phonons at Γ and the response to a field (r²SCAN) run on BeIn₂O₄ (Pnma, #62) finished: static dielectric constant used in AMSET = 10.0, effective POP energy = 63 meV
phonons at Γ and the response to a field (r²SCAN+rVV10) run on In₂Te₆Zn₃ (C2, #5), temperature: 900, bands: hse06, carriers: electrons, doping: 19 finished: static dielectric constant used in AMSET = 11.5, effective POP energy = 21 meV